| Compound | Symmetry | Functional | Result |
|---|---|---|---|
| YNbO₄ | Cmmm, No. 65 | SevenNet-l3i5 (machine-learned potential) | K_0 165 GPa |
| Cd₄SSeTe₂ | Pm, No. 6 | PBE | atomic volume 32.0 Å3/atom |